Computed values

With r²SCAN, we obtain for an O atom (bonded to 1 In and 2 Ga at 1.84 to 2.14 Å) in low-density amorphous InGaZnO<sub>4</sub> (4.75 g/cm³) (pristine, quenched model 3) (remark: such values missed their lab check; a learned potential made the glass) a NQCC C_Q for ¹⁷O of 4.35 MHz and an EFG asymmetry parameter η of 0.22.